First-principles data

At the mBEEF level, a substitutional Sb impurity at the Be site in bromellite (beryllium oxide) (substitution level 1/24) shows a ΔE<sub>sub</sub> of 12.14 eV.